RbSc(SO4)2 (P-3m1) by r2SCAN meta-GGA → theoretical density 2.80 g/cm3, energy relative to competing phases 10 meV per atom, cohesive energy 4.99 eV per atom
hexagonal Li2Ir (P6_3/mmc, #194) by r2SCAN meta-GGA → theoretical density 7.87 g/cm3, cohesive energy 3.58 eV per atom, density of states at the Fermi energy 0.52 per eV per atom
tetragonal BaPb2F6 (I4/mmm, #139) by r2SCAN meta-GGA → theoretical density 6.79 g/cm3, energy relative to competing phases 6 meV per atom, cohesive energy 4.53 eV per atom
orthorhombic MnO2 (Pbcn, #60) by r2SCAN meta-GGA → theoretical density 5.33 g/cm3, energy relative to competing phases 16 meV per atom, cohesive energy 4.96 eV per atom [experiment: MnO2 (phase not stated): cohesive energy 4.5 eV per atom; MnO2 (pyrolusite, P42/mnm): density 5 g/cm³]